Simulation summary

Calculations on the band of the O-H stretch of OH bonded to B (one mode per cell) at the reacting site after the step B-O-H* + Hf(NMe2)4 → B-O-Hf(NMe2)3* + HNMe2 (earlier: BCl3 binds at O-H and loses Cl as HCl, then H2O replaces the grafted group's Cl with OH, releasing HCl (twice)) on SiO2(101) (α-cristobalite, 4.9 single silanols/nm²) (1.6 nm² cell) with r2SCAN+rVV10 (remark: the product may have lower forms) yield a mean length of the stretching bonds of 0.962 Å and a Cartesian force constant between the bond's two atoms (along the bond) of 49.1 eV/Å².